Task: estimate the HSE06 hybrid DFT result for O8Si2TiZr (space group Immm).
Answer: calculated lowest direct bandgap 2.891 eV

Task: estimate the PBEsol+DMFT result for MoTa3W4 (space group Pmm2).
Answer: calculated bandgap 0.00 eV

Q: What does evGW0@PBEsol give for CuH6IrK2 (space group P-3m1)?
A: The calculated bandgap is 3.74 eV.

Q: What does HSE06 hybrid DFT give for ordered MgS0.2Se0.8 (space group R3m)?
A: The calculated bandgap is 3.64 eV.

Q: What does HISS give for P4W (space group C2/m)?
A: The calculated bandgap is 0.00 eV.

Task: estimate the DFT (PBEsol) result for ordered Sn0.5Ge0.5 (space group R-3m) (+2% biaxial strain in the (0001) plane, other dimensions held).
Answer: D(E) averaged from about 0.2 eV below to about 0.2 eV above E_F 0.192 states/eV per atom, ⟨v_F⟩ 5.098 10⁵ m/s, E(ε) − E(0) 7.115 meV atom⁻¹ and mean in-plane stress σ_∥ (positive = tensile) 2.035 GPa

Task: estimate the r2SCANh result for La6IrO12 (space group R-3) (+2.4% uniaxial strain along [0001], other dimensions held).
Answer: calculated bandgap 2.04 eV

Q: What does DFT (PBEsol) give for Sc3Co2Ni (space group P4/mmm)?
A: The D(E) averaged from about 0.4 eV below to about 0.4 eV above E_F is 0.602 states/eV per atom, the spin polarization ratio near the Fermi energy is 8.88 %, the maximum zone-centre vibrational frequency of the computational cell is 298.2 cm-1 and the maximum spin magnetic moment on a single atom is 0.464 μ_B.

Q: What does DFT (PBEsol) give for ordered W0.5Mo0.5N (space group P3m1)?
A: The (ρλ)_avg over directions is 9.088 10⁻¹⁶ Ω m², the in-plane ρ_0 × λ (⊥ c) is 10.78 10⁻¹⁶ Ω m², the ρ_0λ along c is 6.919 10⁻¹⁶ Ω m², the ν (Hill average) is 0.382, the v_L (polycrystal) is 6.040 km/s and the transverse sound velocity v_t of the polycrystalline aggregate is 2.642 km/s.

Task: estimate the DFT-LDA result for F6PdTl2 (space group Fm-3m) (-2.25% uniaxial strain along [110]).
Answer: cell volume per atom 15.3 Å^3/atom

Task: estimate the HSE06 hybrid DFT result for CuHfS4Y (space group Imma).
Answer: calculated bandgap 0.99 eV

Q: What does DD-r2SCANH+SOC give for BeMg3S2SeTe (space group Cm) (+0.8% uniaxial strain along [010])?
A: The calculated bandgap is 4.13 eV.

Q: What does MACE-MPA-0 (machine-learned potential) give for NiAs-type NbS (space group P63/mmc) (-1.5% biaxial strain in the (10-10) plane)?
A: The E(ε) − E(0) is 6.701 meV atom⁻¹ and the mean in-plane stress σ_∥ (positive = tensile) is -4.566 GPa.

Q: What does DFT (PBEsol) give for Mg2SiO4 (space group I-42d) (at 1.5 GPa)?
A: The static dielectric constant ε_0 is 9.0.
Experiment gives Mg2SiO4 (forsterite, Pnma) at ambient pressure a static permittivity of 6.2 (at 1 MHz).

Q: What does HSE06 hybrid DFT give for FrCs2TaO4 (space group I-42m)?
A: The density is 5.685 g/cm³, the mean nearest-neighbour (NN) spacing is 2.315 angstrom, the unit-cell edge length a is 7.237 angstrom, the lattice parameter c is 8.186 angstrom and the average Cs-site bond length (4 nearest neighbors) is 2.930 angstrom.

Q: What does r2SCAN meta-GGA give for AgIn3Sr2 (space group Cm)?
A: The density is 6.059 g/cm³, the mean nearest-neighbour (NN) spacing is 3.063 angstrom, the unit-cell edge length a is 11.70 angstrom, the b-axis lattice constant is 4.952 angstrom, the lattice parameter c is 8.001 angstrom and the β (conventional cell) is 132.1 °.

Q: What does MACE-MPA-0 (machine-learned potential) give for IST (space group I4/mmm)?
A: The cell volume per atom is 30.0 Å^3/atom.

Task: estimate the DFT (PBEsol) result for Co3CuAl2 (space group P4mm).
Answer: net magnetic moment μ 0.41 μ_B/atom

Q: What does r2SCAN meta-GGA give for Br4Cl2K2Ti (space group I4/mmm)?
A: The calculated lowest direct bandgap is 1.731 eV.

Task: estimate the r2SCAN meta-GGA result for As3Ba4K4P (space group P-43m).
Answer: maximum zone-centre vibrational frequency of the computational cell 175.1 cm-1 and mixing enthalpy with respect to F-43m KBaP and F-43m KBaAs 1.020 meV atom⁻¹

Q: What does r2SCAN meta-GGA give for TaRhCoCu (space group F-43m)?
A: The unit-cell edge length a is 5.961 angstrom, the density is 12.74 g/cm³ and the mean nearest-neighbour (NN) spacing is 2.581 angstrom.

Task: estimate the PBEsol+D3(BJ)-ATM result for CaCdHP (space group P63mc).
Answer: static dielectric constant ε_0 14.4

Q: What does PET-MAD-S 1.6 (machine-learned potential) give for CdZnSSe (space group P3m1)?
A: The cell volume per atom is 24.0 Å^3/atom.

Task: estimate the HSE06 hybrid DFT result for AuCdGaY (space group F-43m).
Answer: calculated bandgap 0.00 eV